Simulation summary

- orthorhombic MnGaGeO5 in Pnnm: PBEsol+DMFT at 600 K with no U on the anions, paramagnetic, at long wavelengths long-wavelength refractive index from DMFT 1.951